Computed values

amorphous HfF4, reaction Hf(acac)4* → Hf vacancy + Hf(acac)4(g) at a top Hf atom (originally bonded to 6 F), 1.39 nm² cell
functional: RPBE//r²SCAN+rVV10
remark: not checked against measurements; a state may be metastable; crowded by its periodic images; includes a rearrangement of the surface; one site of one small amorphous model
energy change on desorption of the etch product: -0.98 eV

amorphous InGaZnO4 of low density (5.24 g/cm³), In atom (neighbours O at 2.06, 2.13, 2.13, 2.17 and 2.21 Å; nearest metal Zn at 2.91 Å; 6.48 Å from the defect) at an O vacancy holding one H (charge 0; as H on metal; the missing O was bonded to 1 In, 1 Ga and 1 Zn; nearest metals Zn at 1.9 Å, In at 2.3 Å, Ga at 3.2 Å, In at 3.7 Å and In at 3.8 Å)
functional: HSE06 on r²SCAN geometries
remark: not checked against measurements; a learned potential made the glass; it may ionize in a larger cell; this method's Ga and In couplings were 30 to 70% too small in two measured radicals; the isotropic part lacks core polarization; this form is never the stable one in HSE06
¹¹⁵In hyperfine tensor average (Axx + Ayy + Azz)/3: 510 MHz
principal value of A(¹¹⁵In) with the smallest magnitude: 509 MHz
intermediate-magnitude principal value of the ¹¹⁵In hyperfine tensor: 509 MHz
principal ¹¹⁵In hyperfine coupling constant of greatest magnitude: 512 MHz

hydrogenated amorphous silicon carbonitride (SiCN:H) with 21% H (modelled as Si46N32C26H28), one NH3 molecule
functional: r²SCAN on r²SCAN+rVV10 geometries
remark: not checked against measurements; the glass is a bond-switching model; for the intact gas, which may also react with the glass; in some cells counted from a lower form of the glass
E(host + gas) − E(host) − E(free gas) at the most stable site (median of 5 cells): -0.47 eV

4H-SiC (space group P63mc), substitutional indium on the silicon site (InSi), on the hexagonal site of Si, net spin 1 μB at charge 0 and 0 μB at charge -1
functional: DD-r²SCAN
ΔQ (0/-1): 0.74 amu^½ Å
largest atomic displacement between the 0 and -1 charge states: 0.06 Å

aqueous half-reaction [MoOF(OH)3]⁻ + H2O + e⁻ ⇌ [MoF(OH)5]²⁻
functional: r²SCAN-D4/SMD//B3LYP-D4 with 12 explicit outer waters
remark: the method's mean absolute error on like measurements is 0.30 V
standard potential E° vs. SHE: -1.01 V

Zn-Si co-doped wurtzite Al0.75Sc0.25N with 8.33% Zn and 8.33% Si on the cation sites, stress-free, one quasi-random Al28Sc12Si4Zn4N48 cell, uniform polarization reversal through the layered hexagonal structure
functional: r2SCAN
remark: the same calculation in r2SCAN+rVV10 missed its lab check; real films switch at far lower fields
ideal coercive field from the steepest point of the switching energy profile, forward: 20.6 MV/cm
intrinsic Ec from the steepest slope of the path (backward): 20.4 MV/cm

amorphous SiO2 with 4.1 OH per 100 Å² of surface, reaction O-H* + MoOCl4 → O-MoOCl3* + HCl at a full inhibitor layer of bis(dimethylamino)dimethylsilane (bound by SiMe2(NMe2)2 + H* → SiC4H12N* + C2H7N; 2.1 per nm²), 1.45 nm² cell, gas at 10 Pa
functional: transition-state theory on rev-vdW-DF2//r²SCAN+rVV10
remark: not checked against measurements; one patch of a glass that a learned potential made; the adsorbed precursor is ionized, so this holds only at about one per cell; the slab has a lower form; with estimated vibrations
Ea(from adsorbed state, 400 °C) in the Arrhenius rate law: 1.23 eV
log10 of the forward rate constant from the adsorbed state (s⁻¹) at 400 °C: 2.6

wurtzite AlN (space group P63mc), P on Al's site, charge -1, spin 1/2, about Cs symmetry, nucleus: P with 2 N at 1.77 Å, part of the defect and with the most spin
functional: r²SCAN on HSE06 geometries
remark: this charge is never the stable one
local spin population from Voronoi analysis: 0.492 electrons